Formula & Symmetry & Case & Theory & Remark & γ$_{surf}$ [J m⁻²] \\
\hline
Ca3Pt2 & R-3 & (0001) surface & r2SCAN & - & 0.8 \\
K3VSe4 & I-42m & (112) surface & r2SCAN+rVV10 & perhaps lowered by a distortion & 0.2 \\
HgY$_2$O$_4$ (100) surface & C2/m & - & r2SCAN & - & 0.6 \\
In$_2$Ag$_2$Ba (113) surface & Pnma & - & r2SCAN & - & 0.7 \\
Sn$_2$Zr$_3$ (211) surface & P4/mbm & - & r2SCAN & - & 1.4 \\
Ba3AlO5 & I4/mcm & (110) surface & r2SCAN & - & 0.7 \\
CuNi$_6$Zr$_2$ (111) surface & C2/m & no spin & r2SCAN & - & 2.4 \\
Hf2Be2Ga & P4/mbm & (301) surface & r2SCAN & - & 2.3 \\